First-principles data

Task: estimate the transition-state theory on optB88-vdW//r²SCAN+rVV10 result for the reaction [C6H5S]* + MoCl5 → Cl* + [C6H5S]MoCl4 at a full inhibitor layer of benzenethiol (bound by PhSH + OH* → C6H5S* + H2O; 2.7 per nm²) on amorphous Al2O3 with 7.2 OH per nm² (1.11 nm² cell, gas at 10 Pa) (remark: not checked against measurements; a higher saddle may lie on the way; a lower path may exist; from a constrained structure, not a true saddle; in the adsorbed product the ligand only bridges to the surface; one patch of a glass that a learned potential made; the slab has a lower form; the top may be a constrained point on the way into the layer; with estimated vibrations).
Answer: log10 of the reverse rate constant in s⁻¹ (400 °C) 6.9

Task: estimate the PBE0-D3(BJ)//ωB97X-D3(BJ) result for gaseous CF2BrI (name: bromodifluoroiodomethane) (remark: not checked against measurements).
Answer: vertical electron affinity 0.49 eV, adiabatic electron affinity 1.62 eV and anion vertical detachment energy 2.82 eV

Q: What does ωB97M-V//ωB97X-D3(BJ) give for the gas-phase dissociation ZrCpBr3⁺ → ZrBr3 + Cp⁺ (remark: not checked against measurements)?
A: The dissociation energy at 0 K is 3.34 eV.

Q: What does r²SCAN+rVV10 give for a shorted capacitor of monoclinic (P21/c) ZrO2 (001) between W(110) electrodes (8 cation planes thick, clamped to the polar phase's lattice, twofold axis a along the polar phase's long axis, bcc W strained to fit the film, abrupt single-domain model) (remark: not checked against measurements)?
A: The lower principal strain of the electrode to fit the film (positive if tensile) is 0.8 % and the higher principal strain of the electrode to fit the film (positive if tensile) is 2.6 %.

Q: What does ωB97M-V without VV10//ωB97X-D3(BJ) give for gaseous SnH2(NH2)2 (name: diamidodihydridotin)?
A: The dipole moment is 1.52 D.

Task: estimate the LAK on r²SCAN geometries result for a Zn atom (bonded to 4 O; to 5 O without the defect; 2.38 Å from the defect) at an O vacancy holding one H (charge -1; as H on metal; the missing O was bonded to 1 In, 1 Ga and 2 Zn; nearest metals Zn at 1.9 Å, Ga at 1.9 Å, In at 2.3 Å, Zn at 2.4 Å and Ga at 3.5 Å) in a-InGaZnO4 at a low density of 5.53 g/cm³ (remark: such values missed their lab check; a learned potential made the glass; it may ionize in a larger cell; metals trap two of the electrons, and in HSE06 such forms are almost never as stable as charge +1).
Answer: quadrupole coupling C_Q of ⁶⁷Zn -15.6 MHz

Q: What does HSE06 give for Mg and W co-doped wurtzite GaN (25% and 8.33% of cation sites, respectively) (unstressed single-domain crystal, disorder represented by a single Ga32Mg12W4N48 quasirandom cell) (remark: not checked against measurements)?
A: The elastic constant C11 is 272 GPa, the elastic constant C12 is 108 GPa, the elastic constant C13 is 89 GPa, the elastic constant C33 is 272 GPa and the elastic constant C44 is 77 GPa.

Q: What does r²SCAN+rVV10 give for H* on clean Pd(111) (adsorbate loading of 0.95 per nm²)?
A: The shortest bond from adsorbate H to surface Pd is 1.79 Å.

Task: estimate the r²SCAN ΔSCF result for Si on Y's site in cubic Y2O3 (Ia-3) (charge -1, on the Y site with 6 O at 2.25 to 2.33 Å, atom: Si with 3 O at 1.70 to 1.71 Å and 3 Y at 2.90 to 3.01 Å, part of the defect) (remark: such values missed their lab check; the frozen core may make Si's shifts 10 to 20% too large).
Answer: core-level Si 2p binding-energy shift (relative to Si on Y's site at charge +1) -1.90 eV, initial-state part of the Si 2p shift (relative to Si on Y's site at charge +1) -1.40 eV and final-state (screening) part of the Si 2p shift (relative to Si on Y's site at charge +1) -0.50 eV

Q: What does LAK on r²SCAN geometries give for a Ga atom (bonded to 5 O; to 4 O without the defect; 4.00 Å from the defect) at an O vacancy (charge +2; the missing O was bonded to 1 In and 3 Zn; nearest metals In at 1.6 Å, Zn at 2.5 Å, Zn at 2.5 Å, Zn at 2.7 Å and Ga at 3.0 Å) in amorphous In-Ga-Zn oxide (In:Ga:Zn = 1:1:4) (remark: such values missed their lab check; a learned potential made the glass)?
A: The quadrupole coupling C_Q of ⁷¹Ga is 13.6 MHz.

Q: What does r²SCAN-D4/SMD//B3LYP-D4 give for the aqueous-phase reaction of F⁻ with Si(SiH3)F2-SiH3 (Si cluster model) that breaks the Si-Si bond (1 M etchant, 3 more waters treated explicitly, associative channel) (remark: this method missed its lab check; the change with temperature is unreliable)?
A: The log10 of the Eyring rate per bond in s⁻¹ (80 °C, 1 mol/L of etchant) is 4.4.

Task: estimate the r²SCAN result for an In atom (bonded to 4 O and 1 H; to 5 O without the defect; 2.07 Å from the defect) at an O vacancy holding one H (charge -1; as H on metal; the missing O was bonded to 3 In and 1 Ga; nearest metals In at 1.8 Å, In at 2.4 Å, Ga at 2.6 Å, In at 3.5 Å and In at 3.6 Å) in a-InGaZnO (In:Ga:Zn = 2:1:1) (remark: not checked against measurements; a learned potential made the glass; it may ionize in a larger cell; metals trap two of the electrons, and in HSE06 such forms are almost never as stable as charge +1; includes a lasting rearrangement of the glass; without the cell's charged background, about 0.2 eV higher per unit of positive charge; with the core hole its sign may differ).
Answer: initial-state In 1s binding-energy shift (relative to its element's mean in the defect-free film) -0.18 eV and initial-state In 1s binding-energy shift (relative to the same atom without the defect) 0.02 eV